First-principles data

V3Mo2Pd (P4/mmm, #123), neutral molybdenum-on-vanadium antisite defect (Mo_V) (next to 8 Mo and 6 V), 24 atoms per supercell / GGA-PBEsol / density of electronic states g(E) within roughly 0.4 eV on either side of the Fermi level: 1.012 states/eV per atom